First-principles data

Within PET-OMat-S (machine-learned potential), the (100) tetragonal CuCd<sub>2</sub>InS<sub>4</sub> surface in #121 (14.1 Å thick layer) is found to have a surface energy of 0.8 J/m2.

hexagonal W<sub>6</sub>P<sub>5</sub>N in #189 was studied in SevenNet-l3i5 (machine-learned potential), where its V/N equals 13 Å^3/atom.

A neutral Sb-site vacancy in cubic NaLi<sub>2</sub>Sb in #225 (32-atom cell, μ<sub>i</sub> = μ<sub>i</sub>(pure element)) was studied in optB86b-vdW (remark: doubtful: it includes the strain energy of another functional's geometry), where its formation enthalpy equals 3.9 eV.

Within r2SCAN+D4, a neutral Al antisite on the Ga site in cubic CuGa<sub>4</sub>AlO<sub>8</sub> in #216 (cell size N<sub>atoms</sub> = 28) is found to have a density of states N(E) averaged over approximately E<sub>F</sub> ± 0.4 eV of 0.468 states/eV per atom.

Within HISS, the (110) cubic NaO<sub>3</sub>Cl surface (9.3 Å thick layer) is found to have a calculated minimum direct energy gap of 7.322 eV.

monoclinic Zr<sub>3</sub>Ru<sub>2</sub>Si<sub>4</sub> in #12 was studied in DFT (r2SCAN), where its density of states N(E) averaged over approximately E<sub>F</sub> ± 0.4 eV equals 0.473 states/eV per atom.

An ultrathin sheet of monoclinic Hf<sub>3</sub>Pt<sub>2</sub>Se<sub>10</sub> in #12 (N = 2 layers) was studied in r2SCAN+D3(BJ), where its directional harmonic mean hole mass ⟨1/m<sub>h</sub>*⟩⁻¹ equals 0.426 m₀.

A slab cut parallel to the (10-10) plane of Zr<sub>6</sub>CO<sub>2</sub> (thickness t ≈ 15 Å (ordered-cell indices)) was studied in hybrid DFT (HSE06), where its WF equals 3.0 eV.